compound; space group; functional; result
LiBe2BO4; I-42m, tetragonal; r2SCAN; "theoretical density 2.99 g/cm3; signed distance to the hull of all other phases (positive above) 35 meV per atom; crystal binding energy relative to isolated atoms 6.08 eV/atom"
Cs2AgBiCl6 double perovskite; Fm-3m; r²SCAN+rVV10; "theoretical density 4.29 g/cm3; signed distance to the hull of all other phases (positive above) -18 meV per atom; crystal binding energy relative to isolated atoms 3.16 eV/atom"
ZrTaNb2Co2; Fmm2; r2SCAN; formation enthalpy -0.09 eV/atom
TiOF2 (titanyl fluoride); P3121, trigonal; r²SCAN+rVV10; formation enthalpy -3.59 eV/atom